Calculated properties

Crystal & Space group & Case & Method & Result \\
\hline
LuTaP2 & P63/mmc & - & DFT (PBEsol) & elastic constant C33 229.5 GPa; elastic constant C44 115.9 GPa; Poisson's ratio (Hill average) 0.255; longitudinal speed of sound in a polycrystal 5.109 km/s; transverse speed of sound in a polycrystal 2.929 km/s; elastic Debye temperature 373.2 K \\
Y$_{3}$AlN$_{4}$ & R3m, No. 160 & on the lattice of In3AlN4 & MACE-MPA-0 (machine-learned potential) & lowest optical phonon at the zone centre (negative if imaginary) -34.19 cm⁻¹ \\
TiIrAl & P-62m & - & optB86b-vdW & density of states within about 0.2 eV of the Fermi level 0.404 states/eV per atom \\
CNH6F & R3m & - & TM & theoretical smallest direct gap 6.424 eV \\
InAl$_{3}$P$_{3}$As & Pmm2, No. 25 & - & DFT (r2SCAN) & static dielectric constant 10.4 \\
Sc$_{2}$S$_{2}$Te & P-3m1, No. 164 & - & DFT (r2SCAN) & theoretical smallest direct gap 1.426 eV \\
Ba$_{2}$La$_{2}$O$_{5}$ & C2/m, No. 12 & - & DFT (r2SCAN) & bulk modulus 93 GPa \\
Mg$_{4}$SnS$_{4}$Te & R3m, No. 160 & - & DFT (PBEsol) & formation energy -1.13 eV/atom \\